Simulation summary

With hybrid DFT (HSE06), we obtain for a Ti2ZrPb3O9(1 0 0) slab in Pmm2 (terminated by Pb3O3 over ZrTi2O6, from the bulk band edges) an EA of 1.89 eV.

Calculations on the (011) surface of La3SiN4F in Pnma (ending in F over La, from the bulk band edges) with DFT (r2SCAN) yield an EA of 0.41 eV.

With hybrid DFT (HSE06), we obtain for the (21-34) surface of HfNb3O6 in R-3 (ending in HfNb3O6 over HfNb3O6, from the bulk band edges) an EA of 2.51 eV.

Calculations on the (0 1 0) surface of potassium calcium bromide (KCaBr3) in Pnma (terminated by KBr over Br, from the bulk band edges) with hybrid DFT (HSE06) yield an EA of 1.04 eV.

Calculations on a CrMnCuO4(0 1 1) slab in Imma (terminated by half a layer of Mn over Cu, from the bulk band edges) with DFT (r2SCAN) yield an EA of 3.41 eV.

With hybrid DFT (HSE06), we obtain for the (1-11) surface of BaSb2F12 in P-1 (ending in F over F and F, from the bulk band edges) an EA of 4.35 eV.

With hybrid DFT (HSE06), we obtain for an AuYBaTeSe2(0 0 1) slab in Cmcm (terminated by half a layer of BaAuTe over Se, from the bulk band edges) an EA of 3.57 eV.

Calculations on an AlZnLa3S7(0001) slab in P63 (terminated by Al over 3 S (out of 4 S) and Zn, from the bulk band edges) with DFT (r2SCAN) yield an EA of 3.57 eV.

With hybrid DFT (HSE06), we obtain for a PdMgF6(0001) slab in R-3 (terminated by half a layer of Mg over 3 F, from the bulk band edges) an EA of 7.69 eV.

Calculations on a NiAs-type barium monoxide(10-12) slab in P63/mmc (terminated by Ba over 2 O, from the bulk band edges) with hybrid DFT (HSE06) yield an EA of 0.08 eV. In experiments on BaO (Fm-3m), the electron affinity is 1 eV (single crystal, approximate value, optical).

Calculations on a C14H10Li2O6(0 0 1) slab in P21/c (terminated by H over H, H and O, from the bulk band edges) with r2SCAN+rVV10 yield an EA of 3.46 eV.

Calculations on a Cd2GeAs4(0 0 1) slab in Pnma (terminated by 2 As over 2 Cd, from the bulk band edges) with hybrid DFT (HSE06) yield an EA of 4.12 eV.

Calculations on a Cr3MgO9(1 1 -2) slab in Cc (terminated by O over O, half a layer of O and CrO, from the bulk band edges) with r2SCAN+U yield an EA of 6.45 eV.

With hybrid DFT (HSE06), we obtain for an ordered AlSb0.5As0.5(0 0 1) slab in P-4m2 (terminated by half a layer of Al over As, from the bulk band edges) an EA of 4.16 eV.

Calculations on a BaMn3P3O12(1 1 0) slab in Imma (terminated by half a layer of Mn over O, from the bulk band edges) with hybrid DFT (HSE06) yield an EA of 5.00 eV.

With hybrid DFT (HSE06), we obtain for a Ti2CuLa5O7S5(0 0 1) slab in Pnma (terminated by S over half a layer of La, LaS and O, from the bulk band edges) an EA of 2.96 eV.

Calculations on a Gd2ZnS2O14Te2(0 0 1) slab in P-1 (terminated by half a layer of Zn over O, from the bulk band edges) with hybrid DFT (HSE06) yield an EA of 1.67 eV.

With hybrid DFT (HSE06), we obtain for a spinel germanium(IV) nitride(1 0 0) slab (terminated by half a layer of Ge over Ge2N4, from the bulk band edges) an EA of 3.45 eV.

Calculations on a BiCa4SbO(1 0 1) slab in I4mm (terminated by half a layer of CaO over Ca, from the bulk band edges) with hybrid DFT (HSE06) yield an EA of 1.48 eV.

With DFT (r2SCAN), we obtain for a CuAgY2O4(10-11) slab in P-6m2 (terminated by half a layer of Y over O, from the bulk band edges) an EA of 0.88 eV.

Calculations on an ordered W0.5Mo0.5O3(1 0 0) slab in Amm2 (terminated by half a layer of O over MoO2, from the bulk band edges) with DFT (r2SCAN) yield an EA of 5.92 eV.

With hybrid DFT (HSE06), we obtain for the (100) surface of K2CuF4 in Cmce (ending in F over K, from the bulk band edges) an EA of 1.41 eV.

With hybrid DFT (HSE06), we obtain for a Ba6Te2Se3S(1 0 0) slab in C2/m (terminated by Ba2TeSe over Ba2SeS, from the bulk band edges) an EA of 2.50 eV.

Calculations on the (110) surface of Cs3MgH5 in I4/mcm (ending in half a plane of Cs2H2 over Cs, from the bulk band edges) with DFT (r2SCAN) yield an EA of 0.32 eV.

Calculations on an As2SeS2(1 0 1) slab in P21/c (terminated by half a layer of As2S2 over AsSeS, from the bulk band edges) with hybrid DFT (HSE06) yield an EA of 4.10 eV.

With hybrid DFT (HSE06), we obtain for an IrCaSr2O6(1 0 -1) slab in P21/c (terminated by O over O and O, from the bulk band edges) an EA of 4.63 eV.

With hybrid DFT (HSE06), we obtain for a VTaO5(1 0 1) slab in Pnma (terminated by O over 2 O and V, from the bulk band edges) an EA of 6.77 eV.

With r2SCAN+U, we obtain for a Cu3Mn2F12·12H2O(1 0 1) slab in P-1 (terminated by FH2O over O, from the bulk band edges) an EA of 5.43 eV.

With DFT (r2SCAN), we obtain for the (111) surface of ZnSeO4·H2O in C2/c (ending in O over O, from the bulk band edges) an EA of 4.62 eV.

Calculations on the (011) surface of Ba3Sb4O in P21/c (ending in Sb over Sb, from the bulk band edges) with hybrid DFT (HSE06) yield an EA of 3.80 eV.

With hybrid DFT (HSE06), we obtain for a Gd2B4O9(1 0 0) slab in P-1 (terminated by O over half a layer of B, O, Gd, O and 3 O, from the bulk band edges) an EA of 0.07 eV.

With hybrid DFT (HSE06), we obtain for a C12H8Ag2FeN8(0 0 1) slab in C2/c (terminated by half a layer of Ag over CH, from the bulk band edges) an EA of 2.79 eV.